Computed values

melt-quenched amorphous InGaZnO4 (quench rate 3 K/ps), O atom (bonded to 1 In and 2 Ga; 3.26 Å from the defect) at an O vacancy (charge +2; the missing O was bonded to 1 In, 1 Ga and 2 Zn; nearest metals Zn at 2.1 Å, In at 2.2 Å, Zn at 2.3 Å, Ga at 2.6 Å and Ga at 3.6 Å) by HSE06 on r2SCAN geometries (remark: such values missed their lab check; a learned potential made the glass; includes a lasting rearrangement of the glass) → NQCC C_Q for ¹⁷O 6.59 MHz